Calculated properties

Formula  Case  Method  Remark  E<sub>rel</sub> of the parent crystal (reference: bulk monoclinic P21/c) [meV per cation]
unsupported (111) nanosheet comprising 5 cationic layers of orthorhombic Pca21-Hf<sub>0.5</sub>Zr<sub>0.5</sub>O<sub>2</sub>  polar axis c, Hf and Zr in alternate planes, with 2 × (OH⁻ added on the positive face and H⁺ added on the negative face) per 45 Å² cell  r2SCAN on r2SCAN+rVV10 geometries  not checked against measurements  54.6
a free-standing (001) film of 8 cation layers cut from tetragonal (P42/nmc) HfO2  indexed on a 3.6 × 3.6 × 5.2 Å cell, in-plane lattice relaxed, with areas as cut, bare  LDA on r2SCAN+rVV10 geometries  not checked against measurements  114.6